Computed values

[DFT-r2SCAN] La₄RhSn (C2/c): electronic DOS at the Fermi energy = 0.79 per eV per atom
[DFT-r2SCAN] ζ-CoZn₁₃: electronic DOS at the Fermi energy = 0.18 per eV per atom
[DFT-r2SCAN] TaNi₂Ir (Amm2): electronic DOS at the Fermi energy = 0.28 per eV per atom
[DFT-r2SCAN] CaAuSb (P6₃/mmc): electronic DOS at the Fermi energy = 0.035 per eV per atom
[DFT-r2SCAN] Sr₃In₃Sn (C2/m): electronic DOS at the Fermi energy = 0.42 per eV per atom
[DFT-r2SCAN] Y6RhAg5 (Cmmm): electronic DOS at the Fermi energy = 0.63 per eV per atom
[DFT-r2SCAN] Mg₃TiIr₂ (Fd3̄m): electronic DOS at the Fermi energy = 0.40 per eV per atom
[DFT-r2SCAN] V6MoGe (Cmmm): electronic DOS at the Fermi energy = 0.87 per eV per atom
[DFT-r2SCAN] TiTaCo (Fddd): electronic DOS at the Fermi energy = 0.96 per eV per atom
[DFT-r2SCAN] La₂ScIr₄Ga₃ (P4̄m2): electronic DOS at the Fermi energy = 0.55 per eV per atom
[r2SCAN+rVV10] La₈AsP₃Se₄ (R3̄m): electronic DOS at the Fermi energy = 0.41 per eV per atom
[DFT-r2SCAN] VNiZn (Pmmn): electronic DOS at the Fermi energy = 0.63 per eV per atom
[r2SCAN+U+rVV10] NiI₂F₂ (Cmmm): electronic DOS at the Fermi energy = 0.57 per eV per atom
[DFT-r2SCAN] ScZrCr₄ (I4̄m2): electronic DOS at the Fermi energy = 1.08 per eV per atom
[DFT-r2SCAN] YIrBN (P4/nmm): electronic DOS at the Fermi energy = 0.13 per eV per atom
[DFT-r2SCAN] Mg2Rh4In2B (I4/mmm): electronic DOS at the Fermi energy = 0.26 per eV per atom
[DFT-r2SCAN] La₂MnPt₆B (R3̄m): electronic DOS at the Fermi energy = 0.36 per eV per atom
[r2SCAN+rVV10] SrSn₃Sb₄ (Pnma): electronic DOS at the Fermi energy = 0.022 per eV per atom
[DFT-r2SCAN] Ca₅Pd₂Sb (I4/mcm): electronic DOS at the Fermi energy = 0.46 per eV per atom
[DFT-r2SCAN] Fe₂Rh₆Pd (C2/m): electronic DOS at the Fermi energy = 1.05 per eV per atom
[DFT-r2SCAN] Ag2TeO4 (C2/m): electronic DOS at the Fermi energy = 0.053 per eV per atom
[DFT-r2SCAN] Zr₄AlGe (I422): electronic DOS at the Fermi energy = 0.75 per eV per atom
[DFT-r2SCAN] Ag₇Zn (Fm3̄m): electronic DOS at the Fermi energy = 0.29 per eV per atom
[DFT-r2SCAN] Ti2AgGa3 (Imm2): electronic DOS at the Fermi energy = 0.33 per eV per atom
[DFT-r2SCAN] Sr3Ag9Al2 (Immm): electronic DOS at the Fermi energy = 0.40 per eV per atom
[DFT-r2SCAN] BaRhAl (Pnma): electronic DOS at the Fermi energy = 0.62 per eV per atom
[DFT-r2SCAN] Sc₄ZrRu (P4/mmm): electronic DOS at the Fermi energy = 0.91 per eV per atom
[DFT-r2SCAN] Ni₅Pt₇ (C2): electronic DOS at the Fermi energy = 1.06 per eV per atom
[DFT-r2SCAN] Rb₂K₆Hg₃O (C2/m): electronic DOS at the Fermi energy = 0.56 per eV per atom
[DFT-r2SCAN] La₉MgIn₂ (P4/mmm): electronic DOS at the Fermi energy = 1.09 per eV per atom
[DFT-r2SCAN] La₂CuMnSe₅ (Cmc2₁): electronic DOS at the Fermi energy = 0.49 per eV per atom
[DFT-r2SCAN] Li5Tl2 (R-3m): electronic DOS at the Fermi energy = 0.33 per eV per atom